monoclinic HfO2 (P21/c), Ba on Hf's site next to a vacancy of O, in its lowest form at each charge | DD-r2SCAN (remark: the supercell may bias an open shell's anisotropy; not checked against measurements) | lowest principal elastic dipole moment at charge -1 and E$_F$ = E$_v$ (positive sign: defect expands the lattice) 7.5 eV | P$_2$ (principal elastic dipole components ordered P$_1$ ≤ P$_2$ ≤ P$_3$, positive = expansive), q = -1, E$_F$ = E$_{VBM}$ 17.8 eV | largest principal value of the elastic dipole tensor in charge state -1 with the Fermi level at the VBM (positive for lattice expansion) 24.7 eV
transition state for the gas-phase protolysis reaction Ru(CH$_3$O)F$_4$ + CH$_3$OH → Ru(CH$_3$O)$_2$F$_3$ + HF, doublet pathway | ωB97X-D3(BJ) (remark: spin-contaminated) | modulus of the imaginary frequency ω‡ 475 cm-1 | q$_{Hirshfeld}$ (first reactant fragment) -0.06 e | α minus β electron population on the first reactant's atoms 0.96
alpha-Al2O3 (R-3c), interstitial Pt, charge +4, atom: Al with 6 O at 1.77 to 2.07 Å, 2.4 Å from the defect | PBEsol ΔSCF on r2SCAN geometries (remark: such values missed their lab check, which had only other elements; metastable, as the same atoms form a lower defect) | Al 2p BE shift vs. pristine crystal 1.92 eV
amorphous multicomponent oxide with In, Ga and Zn cations in a mole ratio of 2:1:2, O atom (bonded to 1 In and 2 Ga at 1.86 to 2.08 Å), quenched structure 6, no defects | LAK on r2SCAN geometries (remark: such values missed their lab check; a learned potential made the glass) | C_Q(¹⁷O) 5.18 MHz
dissociative electron capture by Hf(GeH$_3$)Cl$_3$ in the gas phase giving HfCl$_3$ + GeH$_3$⁻ | CCSD(T)//ωB97X-D3(BJ) (remark: not checked against measurements) | reaction threshold energy from thermochemistry at 0 K 1.05 eV
Au (Fm$\bar{3}$m, No. 225), Sc substituting for Au at the (111) coherent twin boundary | r2SCAN (VASP) | Bader charge of Sc at the site nearest the fault plane 1.7 e | minimum Sc–Au separation for the site nearest the fault plane 2.902 angstrom | Sc off-site displacement (site nearest the fault plane) 0.00 angstrom | QTAIM charge of Sc at a site remote from the fault 1.7 e | minimum Sc–Au distance far from the fault plane 2.899 angstrom | off-center displacement of Sc far from the fault 0.00 angstrom
amorphous In-Ga oxide (In:Ga = 1:5), Ga atom (neighbours O at 1.85, 1.85, 1.85 and 1.90 Å; nearest metal In at 2.95 Å; 2.27 Å from the defect) at an O vacancy with one H 3.9 Å away (charge 0; as H on metal; the missing O was bonded to 1 In and 2 Ga; the metals nearest to the vacant site are Ga at 1.8 Å, In at 1.8 Å, Ga at 2.3 Å, In at 3.3 Å and Ga at 3.5 Å) | HSE06 on r2SCAN geometries (remark: a learned potential made the glass; this form is never the stable one in HSE06) | s-projected atomic spin population (PAW sphere) -0.001 electrons | on-site p spin magnetisation within the PAW radius 0.000 electrons | on-site d spin population (PAW sphere) 0.003 electrons
clean Si(001)-2×1, band of the symmetric N-H stretch of NH2 bonded to Si (one mode per cell) at the reacting site after the step NH3(g) → NH2* + H* (at the two atoms of one dimer (bare Si and bare Si)), 2.4 nm² cell | rev-vdW-DF2 (remark: not checked against measurements; the product may have lower forms) | out-of-plane IR intensity per cell 5.5 km/mol
first saddle point along the reaction coordinate for Si–O cleavage by OH⁻ in water (SiO$_2$ modeled as a Si(OSiH$_3$)(OH)$_2$-OSiH$_3$ cluster), 1 further explicit water, etchant at 1 mol/L, associative path; at this point: Si-O forms and H transfer | ωB97M-V/SMD//B3LYP-D4 | bond order (Wiberg) of the Si–O linkage to the departing fragment 0.64 | q$_{IAO}$(central Si) 1.89 e | net atomic charge of the leaving O from IAO population analysis -1.03 e | Wiberg index for the partially formed Si-O bond 0.21
bare (010) facet of β-phase Ga$_2$O$_3$, band of the symmetric C-H stretch of CH3 bonded to Si (3 modes per cell) at the reacting site after the step SiMe3(NMe2) → SiMe3* + NMe2*, cell covering 1.4 square nanometres | r2SCAN+rVV10 (remark: the product may have lower forms) | mean bond length ⟨r⟩ of the stretching bonds 1.096 angstrom | bond-projected interatomic force constant in Cartesian coordinates 29.5 eV/Å²
the gas-phase reaction HfCpCl3 + SiH3OSiOSiH3 → Hf(SiCl(OSiH3)2)CpCl2, second reactant: a molecular model of a twofold Si, which is a silylene; surface modeled: silica | transition-state theory with Eckart tunneling on ωB97M-V//ωB97X-D3(BJ) (remark: not checked against measurements; another of the model's groups binds in the highest saddle, which may lie too low; overstated, as the saddle lies below the reactants) | log₁₀ reaction probability per collision (100 °C, high-pressure limit) -2.8
hydroxylated (101) face of α-cristobalite SiO$_2$ with 4.9 OH nm⁻² present as single silanols, band of the bend of OH bonded to Sn (mixed with the bend of OH bonded to Si; one mode per cell) at the reacting site after the step Sn-O-H* + HfCl4 → Sn-O-HfCl3* + HCl (earlier: SnCl4 binds at O-H and loses Cl as HCl, then H2O replaces the grafted group's Cl with OH, releasing HCl (three times)), cell covering 1.6 square nanometres | r2SCAN+rVV10 (remark: such values missed their lab check in r2SCAN+rVV10; the product may have lower forms) | ν̃_harm 884 cm-1
Si–Ge oxidation by HO$_2$⁻(aq) in SiGe modeled as the Si(GeH$_3$)(OH)F-GeH$_3$ cluster, stepwise oxidation mechanism, 3 additional explicit waters, etchant concentration 1 mol/L | PBE0-D3(BJ)/SMD//B3LYP-D4 (remark: this method missed its lab check; the change with temperature is unreliable; ωB97M-V's barriers for Ge and SiGe are far above those from measured etch rates) | log10 of the per-bond transition state theory rate in s⁻¹ at 80 °C in 1 M etchant 6.1
GaN, Mn$_{Ga}$-Sc$_{Ga}$ associate, charge -1, spin 5/2, about Cs symmetry, nucleus: Ga with 4 N at 1.91 to 1.97 Å, 3.17 Å from the atom with the most spin | DD-PBE0 on HSE06 geometries (remark: the isotropic part lacks core polarization) | isotropic hf interaction constant a of ⁶⁹Ga 8.22 MHz | ⁶⁹Ga anisotropic hyperfine parameter b (A∥ = a + 2b) 0.61 MHz
fourth intermediate in the aqueous cleavage of the Si-N bond of Si(OH)-NH at a corner of the cage Si4(NH)6, whose other corners bear H (a cluster model of silicon nitride) by H3PO4, 3 further explicit waters, etchant at 1 mol/L, associative path; at this point: adduct | ωB97M-V/SMD//B3LYP-D4 | bond order (Wiberg) of the Si–N linkage to the departing fragment 0.35 | q$_{IAO}$(central Si) 1.78 e | net atomic charge of the leaving N from IAO population analysis -0.96 e
amorphous SiOCN with 11 at.% H (Si$_{40}$O$_{40}$N$_{18}$C$_{10}$H$_{14}$ model), reaction Si-C + H2S → Si-SH + H-C of one molecule with one Si-C bond, single bond site chosen for a low-lying transition state (Si–C, 2.03 Å), Si attacked with 1 O, 1 N and 2 C bonded, C leaving with 4 Si bonded at 99°, 115° and 116° to the bond | PBE0-D3(BJ) on r2SCAN+rVV10 geometries (remark: not checked against measurements; the glass is a bond-switching model) | energy of the molecular precursor state relative to the gas-phase molecule plus the empty glass -0.63 eV
cubic Y$_2$O$_3$, Al$_{Y}$ center, charge 0, C2 symmetry, atom: the defect's Al, with 4 O as neighbours | r²SCAN | highest local vibrational mode (LVM) frequency with only this atom allowed to move 418 cm-1 | single-atom vibrational frequency along the axis of intermediate stiffness with all other atoms frozen 406 cm-1 | ν̃_E (softest axis, all other atoms fixed) 398 cm-1
amorphous Ga-Zn oxide (Ga:Zn = 1:1), Zn atom (bonded to 3 O and 1 H; to 4 O without the defect; 1.67 Å from the defect) at an O vacancy holding one H (charge +1; as H on metal; the missing O was bonded to 2 Ga and 1 Zn; nearest metals Ga at 1.5 Å, Ga at 2.1 Å, Zn at 2.3 Å, Ga at 3.3 Å and Ga at 3.4 Å) | LAK on r2SCAN geometries (remark: such values missed their lab check; a learned potential made the glass) | zinc-67 quadrupolar coupling C_Q -23.6 MHz
MgO, Au$_{Mg}$ center, charge 0, spin 1/2, about D4h symmetry, nucleus: Mg with 6 O at 1.93 to 2.13 Å, 4.3 Å from the atom with the most spin, mean of 2 alike | r2SCAN on HSE06 geometries (remark: the isotropic part lacks core polarization) | isotropic HFCC of magnesium-25 0.66 MHz | b(²⁵Mg) = (A∥ − a)/2 0.01 MHz
bare W(110), surface W atom (bonded to 10 W, and to 2 C and Co of the adsorbate; 0.1 Å below the adsorbate-free surface's top heavy atom; one of 2 alike) beside the adsorbed product of the step CCTBA → CO* + C11H10Co2O5* (CCTBA dissociates at its Co-C bond), coverage 0.88 per nm² | RPBE ΔSCF on r2SCAN+rVV10 geometries (remark: its lab check passed, but had no case like this; the product may have lower forms) | W 4f7/2 core-level binding energy relative to E$_F$ (calibrated against one experimental peak) 31.25 eV | W 4f7/2 BE shift from the substrate signal -0.14 eV
amorphous multicomponent oxide with In, Ga and Zn cations in a mole ratio of 1:3:6, In atom (neighbours O at 2.10, 2.13, 2.17 and 2.20 Å; H at 1.87 Å; nearest metal Ga at 3.24 Å; 1.86 Å from the defect) at an O vacancy holding one H (charge +1; as H on metal; the missing O was bonded to 3 In and 1 Zn; nearest metals In at 2.2 Å, In at 2.5 Å, Zn at 2.5 Å, In at 2.5 Å and In at 3.0 Å) | LAK on r2SCAN geometries (remark: such values missed their lab check, which had only other elements; a learned potential made the glass) | C_Q(¹¹⁵In) 174 MHz | quadrupolar asymmetry 0.79
amorphous oxide of Ga and Zn in the atomic ratio 2:1, Ga atom (neighbours O at 1.86, 1.91 and 1.92 Å; nearest metal Ga at 2.92 Å; 2.04 Å from the defect) with the most spin in its sphere at an O vacancy holding one H (charge 0; as H on metal; the missing O was bonded to 2 Ga and 1 Zn; nearest metals Ga at 1.8 Å, Ga at 2.0 Å, Zn at 2.4 Å, Ga at 3.6 Å and Ga at 3.6 Å) | LAK on r2SCAN geometries (remark: a learned potential made the glass; it may ionize in a larger cell; this form is never the stable one in HSE06) | s-projected atomic spin population (PAW sphere) 0.209 electrons | on-site p spin magnetisation within the PAW radius 0.116 electrons | on-site d spin population (PAW sphere) -0.005 electrons
a regular N atom (as a self-trapping site) near the interface of SiO2 on Si3N4, 3.1 Å into the amorphous Si3N4 from interface 1, at a site bonded to 3 Si | TASK (remark: one site in one model; shallow levels aren't counted) | stable charge state at the a-Si$_3$N$_4$ VBM 0.00 e | stable charge state with the Fermi level at the conduction band minimum of a-Si$_3$N$_4$ -2 e
reactant complex of the gas-phase protolysis YCp3 + HCOOH → Y(HCOO)Cp2 + CpH, S = 0 | ωB97X-D3(BJ) | Y–C separation for the bond that undergoes scission in the reaction 2.66 angstrom | MBO(Y–C) for the bond broken during the reaction 1.30 | H–O separation for the bond that undergoes scission in the reaction 0.98 angstrom | MBO(H–O) for the bond broken during the reaction 0.89 | yttrium–oxygen distance for the bond that the reaction forms 2.45 angstrom | Mayer bond order of the Y–O bond formed in the reaction 0.25
Al$_2$Pt (Fm$\bar{3}$m, No. 225), interstitial B diffusion, resting configuration: B substitutes for Pt and expels it, in 1 bar B$_2$H$_6$ + 1 bar H$_2$, ideal dilute solution without compound formation | RPBE + harmonic transition-state theory on rescaled r2SCAN geometries and vibrations (remark: not checked against measurements; the lowest interstitial has a host atom off its site, which may take a high barrier to reach; in the undisturbed crystal it would dissolve less, bind to vacancies much more strongly and perhaps move faster; reaching this path from the most stable site may cost more) | log10 permeability in atoms/(m·s) at 100 °C -7.1 | log10 permeability in atoms/(m·s) at 400 °C 8.7
β-phase ZrF$_4$(100), ligand transfer F* + SiCl3(CH3) → Cl* + SiFCl2(CH3), which hands Cl to a top Zr atom (originally bonded to 6 F), simulation cell with a 1.54 nm² cross-section parallel to the surface | r2SCAN+rVV10 (remark: this method missed its lab check on barriers) | activation energy from the adsorbed state 0.87 eV | saddle-point energy relative to the separated reactants 0.16 eV | reverse activation energy from the adsorbed products 0.96 eV | effective barrier including desorption, defined as the largest rise from any state to a later state 0.87 eV
zinc-blende SiGe, Ga$_{Si}$-P$_{Ge}$ associate, an ordered alloy, charge 0, C3v symmetry, local vibrational mode: the 4th highest of 4, 2-fold degenerate, in a phonon gap | r²SCAN | fraction of the mode's kinetic energy localized on the defect's P atom 0.18 | squared amplitude of the normalized mass-weighted eigenvector on a nearby Ge atom (larger value of 2 such atoms) 0.05 | modal KE fraction (nearby Ge, lower value of 2) 0.05 | kinetic energy fraction of the mode localised on the largest contributor of the 3 Si neighbours at 2.33 Å from the defect P 0.04 | mode KE fraction on one Si at 2.33 Å from defect P (2nd highest of 3 values) 0.04 | fraction of the mode's kinetic energy on a Si atom 2.33 Å from the defect's P atom (3rd largest fraction among 3 such atoms) 0.04
aqueous equilibrium [Ru(C$_3$H$_2$O$_4$)$_2$(H$_2$O)$_2$]⁻ + C$_3$H$_2$O$_4$²⁻ ⇌ [Ru(C$_3$H$_2$O$_4$)$_3$]³⁻ + 2 H$_2$O, ligand, in any protonation state: malonate | ωB97M-V/SMD//B3LYP-D4 with no outer waters (remark: this method missed its lab check; the method's mean absolute error on like measurements is 9.3 log units) | decadic logarithm of the complexation constant at 25 °C 13.1 | standard reaction free energy ΔG° at 25 °C -75.0 kJ mol⁻¹
zinc cluster (n = 4) on a monolayer MoSe$_2$ support, without surface reaction | r2SCAN+rVV10 (remark: this method missed its lab check) | E$_{upright}$/heaped − E$_{flat}$ -0.13 eV
rhombohedral AlLaO$_3$ (R$\bar{3}$c, No. 167), N$_{O}$-Va$_{O}$ associate, q = +1 | r²SCAN | q$_{Bader}$(O) for one atom 3.0 Å from the defect center -1.55 e | q$_{Bader}$(Al) for one atom 3.1 Å from the defect center 2.48 e | q$_{Bader}$(O) for one atom 3.2 Å from the defect center -1.57 e | q$_{Bader}$(O) for one atom 3.3 Å from the defect center -1.57 e | q$_{Bader}$(O) for one atom 3.5 Å from the defect center -1.57 e | q$_{Bader}$(La) for one atom 3.5 Å from the defect center 2.12 e
gaseous Ag(allyl), name: (allyl)silver | G0W0@ωB97X-D3(BJ)//ωB97X-D3(BJ) (remark: not checked against measurements) | vertical ionization energy from occupied level 7 (counted from the HOMO, degenerate levels as one) 12.7 eV | vertical ionization energy from occupied level 8 (counted from the HOMO, degenerate levels as one) 13.1 eV | vertical ionization energy from occupied level 9 (counted from the HOMO, degenerate levels as one) 14.1 eV | vertical ionization energy from occupied level 10 (counted from the HOMO, degenerate levels as one) 15.4 eV | vertical ionization energy from occupied level 11 (counted from the HOMO, degenerate levels as one) 17.9 eV | vertical ionization energy from occupied level 12 (counted from the HOMO, degenerate levels as one) 21.0 eV
reaction Al(hfac)I2* → Al(hfac)I* + I* on Al/Cu-terminated θ-CuAl2(101), hfac: hexafluoroacetylacetonate | RPBE//rev-vdW-DF2 (remark: the reactant is unbound in this method, so this means little) | reaction barrier measured from the adsorbed reactant 0.05 eV